formula & space group & functional & enthalpy of formation [eV atom⁻¹] \\
\hline
Sr3CaS4 & Cmmm & SevenNet-l3i5 (machine-learned potential) & -2.14 \\